{"formula": "Au_Si near the Si₄O₅N₂/Si(001) interface", "case": "3.4 Å into the Si from interface 1", "xc": "r2SCAN", "remark": "one site in one model", "thermodynamic charge-state transition energy (0/-1) from the top of the silicon valence band [eV]": 0.34}
{"formula": "amorphous SiO₂ bearing 2.1 trimethylsiloxy groups and 2.1 OH groups per nm²", "case": "etch step (*O)3Si(OH) + HF(g) + NH3(g) → (*O)2SiF(OH) + *OH + NH3(g) (HF breaking the Si-O back bond, with NH3 as the proton's relay), at the Si that starts bonded to O at 1.60, O at 1.61, O at 1.62 and O at 1.65 Å, whose 1.61 Å bond breaks, 1.45 nm² cell", "xc": "RPBE//r2SCAN+rVV10", "remark": "r2SCAN+rVV10 missed its lab check on barriers; a better way to the gas may need less; a lower path may exist; a proton is already shared or passed in the adsorbed state; one patch of a glass that a learned potential made; one site of one small amorphous model", "overall activation barrier including desorption (largest uphill energy difference from any state to a later one) [eV]": 1.65}
{"formula": "zinc-blende GaP", "sg": "F-43m", "case": "O on P's site next to O on P's site, charge -2, atom: Ga with 2 O at 1.97 to 1.99 Å and 2 P at 2.40 to 2.43 Å, 2.0 Å from the defect", "xc": "r2SCAN ΔSCF", "remark": "such values missed their lab check, which had only other elements; one k-point can split like atoms by about 0.3 eV; it probably gave Ga-O's shift in GaAs the wrong sign", "Ga 2p core-level binding energy shift from the defect-free crystal [eV]": -0.37}
{"formula": "Si₃N₄(0001) (beta phase) with surface concentrations of 6.0 × 10¹⁴ F/cm² and 6.0 × 10¹⁴ NH/cm²", "case": "ligand transfer F* + AlCl(CH3)2 → Cl* + AlF(CH3)2, which hands Cl to a top Si atom (originally bonded to 3 N and 1 F), 1.50 nm² cell", "xc": "r2SCAN+rVV10", "r(Cl-Si) at the TS, bond formed [Å]": 2.35, "r(Al-F) at the TS, bond formed [Å]": 1.76, "Al-Cl separation at the saddle point (bond broken in the reaction) [Å]": 2.30, "F-Si separation at the saddle point (bond broken in the reaction) [Å]": 2.37, "lower limit of the imaginary vibrational frequency at the transition state [cm⁻¹]": 151}
{"formula": "polar orthorhombic HfO₂ (space group 29) with cation-site Na at 6.25% and compensating O vacancies on 4.69% of the O sublattice", "case": "stress-free, one quasi-random Hf30Na2O61 cell, single domain, axis 1 the long one and 3 along the polarization as counted from fluorite", "xc": "r2SCAN", "remark": "not checked against measurements", "second-order elastic constant C11 [GPa]": 278, "second-order elastic constant C22 [GPa]": 383, "second-order elastic constant C33 [GPa]": 397, "second-order elastic constant C23 [GPa]": 133, "second-order elastic constant C13 [GPa]": 97, "second-order elastic constant C12 [GPa]": 133}
{"formula": "a Ga vacancy near the interface of pseudomorphic Al0.5Ga0.5N on GaN(0001)", "case": "1.6 Å into the GaN from interface 2, the N face, (000-1), of GaN against Al0.5Ga0.5N, at a site bonded to 4 N", "xc": "HSE06", "remark": "one site in one model; the defect moves or rebonds away from this site", "integrated spin density in charge state +4 [Bohr magnetons]": 1, "shortest N-N distance across the vacancy in charge state +4 [Å]": 1.26, "largest atomic Hirshfeld spin population, on N, charge state +4 [Bohr magnetons]": 0.75}
{"formula": "a 6-layer stack of MoS2 in AbA BcB CaC AbA CaC BcB stacking", "case": "sites lettered from the bottom, anions in capitals", "xc": "optB86b-vdW", "remark": "not checked against measurements", "a (fixed at the monolayer value) [Å]": 3.161, "ΔV (top vacuum − bottom vacuum) [mV]": -59.4, "out-of-plane 2D polarisation (positive upwards) [pC/m]": -0.526}
{"formula": "one adsorbed Sb atom on an Rh(100) substrate", "xc": "transition-state theory on r2SCAN+rVV10", "remark": "this method missed its lab check on barriers; the program warned about an electronic state", "Γ_hop per path in the easiest direction at 25 °C [s⁻¹]": 2.7e-06, "Γ_hop per path in the easiest direction at 100 °C [s⁻¹]": 0.011, "Γ_hop per path in the easiest direction at 250 °C [s⁻¹]": 150, "Γ_hop per path in the easiest direction at 400 °C [s⁻¹]": 29000}
{"formula": "iridium", "sg": "Fm3̄m, #225", "case": "solute element Mo at the (111)-oriented free surface, unreconstructed, with the B step (close-packed, with a triangular microfacet), on the vicinal (332) surface with terraces 12.5 Å wide, one Mo per 8.1 Å of step, with Mo as an adatom on the terrace, in an hcp hollow", "xc": "PBEsol", "remark": "converged only to about 0.04 eV", "change in work function (Φ − Φ_clean) [eV]": -0.87}
{"formula": "bixbyite indium oxide", "sg": "Ia3̄, #206", "case": "complex formed by interstitial O and substitutional Hf on the In site (Oᵢ–Hf_In), charge -1, C1 symmetry, local vibrational mode: the 5th highest of 5, mostly of atoms other than the defect's O", "xc": "r2SCAN", "remark": "its lab check passed, but had no case like this; may lie within the host's longitudinal optical band", "isotopic shift in harmonic frequency when the defect's ¹⁶O is replaced by ¹⁸O [cm⁻¹]": -1.9}
{"formula": "all-amorphous HfO₂-on-SiO₂ stack", "case": "Si atom (bonded to 3 O at 1.59 to 1.61 Å and 1 F at 1.63 Å; bonded to the added F; 1.3 Å into the amorphous SiO2 from the interface) at an O vacancy with added 2 F (charge 0; 0.5 Å into the amorphous HfO2 from the interface) in a stack", "xc": "HSE06", "remark": "one small model of the interface; includes a wider rearrangement of the stack", "ground-state Si partial charge from intrinsic atomic orbitals [e]": 1.86}
{"formula": "amorphous gallium zinc oxide with an atomic Ga:Zn ratio of 1:2", "case": "O atom (bonded to 2 Ga and 1 Zn; 2.97 Å from the defect) at interstitial H (charge -1; as a hydroxyl; nearest metals Zn at 2.5 Å, Ga at 2.5 Å, Zn at 2.6 Å, Ga at 2.7 Å and Zn at 2.8 Å)", "xc": "HSE06 on r2SCAN geometries", "remark": "such values missed their lab check; a learned potential made the glass; it may ionize in a larger cell; metals trap two of the electrons, and in HSE06 such forms are almost never as stable as charge +1", "¹⁷O QCC (C_Q) [MHz]": 5.99}
{"formula": "aqueous Ti-O scission with HF₂⁻ as the etching species (Ti(OH)F₂-OTi(OH)₃ cluster for TiO₂)", "case": "3 further explicit waters, etchant at 1 mol/L, a path on which the metal first binds the new group", "xc": "r2SCAN-D4/SMD//B3LYP-D4", "remark": "this method missed its lab check; includes the metal's uptake of water; the metal may hold too few waters; forms with a further bridge, which can be much lower, were left out", "Gibbs free energy of the third intermediate (bond intact, new non-water ligand on the metal) relative to the separated reactants at 25 °C [kJ mol⁻¹]": -62.5, "Gibbs free energy change at 25 °C on going from the separated reactants to transition state 4 (breaking of the Ti-O bond) [kJ mol⁻¹]": -36.4, "Gibbs energy ΔG of the post-reactive complex relative to the reactants at infinite separation (25 °C) [kJ mol⁻¹]": -63.2}
{"formula": "all-amorphous La₂O₃-on-HfO₂ stack", "case": "O atom (bonded to 3 La at 2.31 to 2.36 Å; 3.9 Å from the defect's centre; 6.3 Å into the amorphous La2O3 from the interface) at an O vacancy (charge +2; 3.5 Å into the amorphous La2O3 from the interface) in a stack", "xc": "PBEsol ΔSCF on HSE06 geometries", "remark": "atoms' shifts narrowly missed their lab check; one small model of the interface; includes a wider rearrangement of the stack", "defect-induced shift in the O 1s binding energy of the same atom [eV]": 0.22, "initial-state contribution to the O 1s core-level shift relative to the same atom without the defect [eV]": 0.24, "final-state contribution to the O 1s core-level shift relative to the same atom without the defect [eV]": -0.02}
{"formula": "rutile SnO2", "sg": "P42/mnm", "case": "Si on Sn's site, net spin 1 μB at charge +1 and 0 μB at charge 0", "xc": "HISS", "offset ΔQ of the potential energy curve minima for charge states +1 and 0 [amu^½ Å]": 3.77, "ΔR_max between charge states +1 and 0 [Å]": 0.29}
{"formula": "wurtzite GaN", "sg": "P63mc", "case": "Re on Ga's site, charge +2, 2 unpaired electrons", "xc": "r2SCAN", "Re–N distance to the 3 nearest N neighbors [Å]": 1.93, "harmonic rhenium–nitrogen stretch constant for the 3 closest nitrogen atoms [eV/Å²]": 16.0, "Re–N distance (4th nearest N atom) [Å]": 1.95, "k_stretch(Re–N) for the 4th nearest N [eV/Å²]": 14.7}
{"formula": "rutile TiO2", "sg": "P42/mnm", "case": "Fe on Ti's site, net spin 4 μB at charge +2 and 3 μB at charge +1", "xc": "HSE06", "remark": "one charge is never the lowest (negative U); the spin is unsure; depends on the cell's size; from an extrapolated curve; such values missed their lab check", "reorganisation energy λ for q = +2, starting at the q = +1 equilibrium geometry [eV]": 0.74, "mean number of phonons emitted (Huang–Rhys factor) on relaxing in charge state +2 from the charge +1 geometry": 20}
{"formula": "P occupying Si sites at the (101) twin plane in C54 TiSi₂", "case": "1.24 solute atoms per nm², with a the shortest axis and c the longest", "xc": "LAK + Landauer transport", "remark": "the same calculation in r2SCAN missed its lab check on pure metals' clean boundaries; the solute hardly binds there; the solute's site lies off the boundary plane; may not be converged", "change in specific resistance relative to the clean grain boundary [fΩ m²]": 0.107, "resistance-area product [fΩ m²]": 1.07, "average reflection probability R [%]": 41.0, "area-normalized Landauer conductance [×10¹⁵ S/m²]": 0.3821}
{"formula": "ordered Mg₀.₅Zn₀.₅Se", "sg": "P4̄m2, #115", "case": "substitutional Ru on the Mg site (Ru_Mg), an ordered alloy", "xc": "HSE06", "emission FWHM at 300 K for hole capture in charge state -1 [eV]": 0.27}
{"formula": "aluminum nitride", "sg": "P6₃mc, #186", "case": "ordered substitutional alloy with B occupying 1/2 of the Al sites, wurtzite structure, neutral AlBN2 cell of symmetry Cm, B fills whole (0001) planes, in shear on (10-10) along [-12-10], other stresses relaxed", "xc": "PBEsol", "remark": "the cell distorts with no load, and only one orientation of that was followed; B has broken a bond, so the cell is no longer wurtzite", "true shear stress at a shear strain of 15.8% [GPa]": 6.00, "true shear stress at a shear strain of 17.5% [GPa]": 5.64}
{"formula": "splitting of surface-bound BH₃ into surface-bound BH₂ and H on the molybdenum (110) surface already carrying 2.3 cyclopentadienyl ligands per square nanometer", "case": "1.75 nm² cell", "xc": "harmonic transition-state theory on RPBE//rev-vdW-DF2", "remark": "the barrier may be too high, as the path starts above the reactants' lowest state", "log10 of the rate constant of the forward reaction in s⁻¹ at 200 °C": 8.7, "log10 of the rate constant of the forward reaction in s⁻¹ at 300 °C": 9.6, "log10 of the rate constant of the forward reaction in s⁻¹ at 400 °C": 10.2, "base-10 logarithm of the per-site reverse rate constant in s⁻¹ at 300 °C and unit coverages": 7.9}
{"formula": "tantalum trialuminide", "sg": "I4/mmm, #139", "case": "D022 structure, in uniaxial strain normal to (001), lateral lattice held", "xc": "r2SCAN", "remark": "past the first instability in r2SCAN", "deformation energy ΔE at 18% strain in tension [meV/atom]": 336.7, "deformation energy ΔE at 21% strain in tension [meV/atom]": 429.2, "deformation energy ΔE at 24% strain in tension [meV/atom]": 523.9, "deformation energy ΔE at 27% strain in tension [meV/atom]": 618.9, "deformation energy ΔE at 30% strain in tension [meV/atom]": 712.3}
{"formula": "pristine W(110)", "case": "O atom (bonded to C, and to 2 W of the surface; one of 2 alike) of intact adsorbed CoCp(CO)2, coverage 0.88 per nm²", "xc": "RPBE ΔSCF on r2SCAN+rVV10 geometries", "remark": "not checked against measurements; at best metastable, as a reacted form is lower", "ΔEB(O 1s) + Φ(adsorbate-free surface), relative to gaseous (C5H5)Co(CO)2, O bonded to C [eV]": -2.85}
{"formula": "zinc-blende boron phosphide", "sg": "F4̄3m, #216", "case": "substitutional W on the B site (W_B), neutral, 1 unpaired electron", "xc": "r2SCAN + T-matrix and Boltzmann transport", "remark": "this method missed its lab check; leaves out scattering by the defect's spin or reorientation; rough, as its electronic state depends on the k-points; the force constants are rough; sensitive to a small gap between the defect's levels", "phononic thermal conductivity at 300 K with 1 × 10¹⁷ defects per cubic centimeter [W m-1 K-1]": 464, "lattice thermal conductivity (LTC) with 1 × 10^18 defects/cm^3 at T = 300 K [W m-1 K-1]": 422, "lattice thermal conductivity at 300 K for a defect concentration of 1 × 10¹⁹ cm⁻³ [W m-1 K-1]": 283, "lattice thermal conductivity κL (300 K, 1e20 defects/cm³) [W m-1 K-1]": 104}